Benchmark for UN (Fm-3m)

### Cohesive energy
| source | value | notes |
|---|---|---|
| r2SCAN+rVV10 | 6.95 eV/atom | calculated |
| r2SCAN meta-GGA | 6.64 eV/atom | calculated |
| GGA-PBE | 7.06 eV/atom | calculated |
| measured | 6.68 eV per atom | cubic, atomization enthalpy at 298 K, thermochemical cycle |
| measured | 1286 kJ/mol, or 6.664 eV per atom | heats of formation |

### Poisson's ratio
| source | value | notes |
|---|---|---|
| DFT-LDA | 0.38 | calculated |
| MACE-MPA-0 (machine-learned potential) | 0.343 | calculated |
| GGA-PBEsol | 0.366 | calculated |
| measured | 0.25 | ceramic, sintered, corrected for porosity |
| measured | 0.26 | - |

### Young's modulus
| source | value | notes |
|---|---|---|
| MACE-MPA-0 (machine-learned potential) | 192.1 GPa | calculated |
| DFT-LDA | 183.5 GPa | calculated |
| GGA-PBEsol | 191.6 GPa | calculated |
| measured | 265 GPa | - |
| measured | 261.84 GPa | 293 K |
| measured | 260.4 GPa | NaCl type, polycrystal, 298 K, adiabatic, porosity fit at zero porosity |